(001) Ba7Sb4O surface (space group C2/m), 9.7 Å slab
functional: SevenNet-l3i5 (machine-learned potential)
specific surface energy: 0.22 J m-2

(11-20) Zr3NbC2N2 surface (space group R-3m), 4.8 Å slab
functional: vdW-DF
remark: doubtful: it includes the strain energy of another functional's geometry
specific surface energy: 3.03 J m-2

(110) RuSn surface (space group Pm-3m), 9.0 Å slab
functional: r2SCAN
specific surface energy: 1.08 J m-2

RuCoGaGe (space group F-43m), (110) surface, 8.3 Å film
functional: PBEsol
specific surface energy: 1.38 J m-2

(110) Mg4Pt5Al surface (space group P4/mmm), 8.3 Å slab
functional: PBEsol
specific surface energy: 1.63 J m-2

(100) YMnFeGe2 surface (space group I-4m2), 5.8 Å slab
functional: PBEsol
specific surface energy: 1.99 J m-2

(100) orthorhombic beryllium silicon nitride surface (space group Pna2_1), 5.0 Å slab
functional: WC
remark: doubtful: it includes the strain energy of another functional's geometry
specific surface energy: 2.53 J m-2

(010) Mg2ZnTe3 surface (space group Cc), 20.1 Å slab
functional: TPSS
remark: doubtful: it includes the strain energy of another functional's geometry
specific surface energy: 0.27 J m-2

(10-10) RuCo3 surface (space group P-3m1), 8.9 Å slab
functional: r2SCAN
specific surface energy: 2.20 J m-2

(100) LaCu2GaSn surface (space group P4/nmm), 10.9 Å slab
functional: r2SCAN
remark: doubtful: the cells may differ in a second way, such as a distortion that only some of them made, so their differences needn't come from the stated change
specific surface energy: 1.25 J m-2

(001) Pt5B2 surface (space group C2/c), 11.4 Å slab
functional: r2SCAN
specific surface energy: 1.71 J m-2

Ti4Al (space group Imma), (100) surface, 6.6 Å film
functional: EAM (force field)
specific surface energy: 1.14 J m-2

(11-20) barium iridium trioxide surface (space group P6_3mc), 11.4 Å slab
functional: r2SCAN
specific surface energy: 0.71 J m-2

(110) TiV5Mn4 surface (space group P4/mmm), 8.1 Å slab
functional: PET-OMat-S (machine-learned potential)
specific surface energy: 2.63 J m-2

(001) Ti4C2O surface (space group C2/m), 4.6 Å slab
functional: BEEF-vdW
remark: doubtful: it includes the strain energy of another functional's geometry
specific surface energy: 2.13 J m-2

SrMgZn2 (space group R-3m), (11-20) surface, 4.6 Å film
functional: MACE-MPA-0 (machine-learned potential)
specific surface energy: 0.58 J m-2

(11-20) TiNb3CN3 surface (space group R3m), 7.7 Å slab
functional: MS0
remark: doubtful: it includes the strain energy of another functional's geometry
specific surface energy: 2.51 J m-2

(11-20) PdNiAuIn2 surface (space group P3m1), 4.4 Å slab
functional: MACE-MPA-0 (machine-learned potential)
specific surface energy: 0.74 J m-2

(101) LaRhAsF surface (space group P4/nmm), 10.9 Å slab
functional: HISS
remark: doubtful: it includes the strain energy of another functional's geometry
specific surface energy: 0.94 J m-2

(010) Cd4S3Te surface (space group Cm), 4.2 Å slab
functional: r2SCAN
specific surface energy: 0.29 J m-2

CuZnBi (space group F-43m), (110) surface, 8.7 Å film
functional: HISS
remark: doubtful: it includes the strain energy of another functional's geometry
specific surface energy: 0.33 J m-2

(001) BaPtGa surface (space group P2_13), 3.4 Å slab
functional: r2SCAN
specific surface energy: 0.82 J m-2

(100) double perovskite Sr2IrCuO6 surface, 5.3 Å slab
functional: PBEsol
remark: not the ground state
specific surface energy: 0.90 J m-2

(110) CaYRh2 surface (space group P4/mmm), 9.5 Å slab
functional: PBEsol
specific surface energy: 1.33 J m-2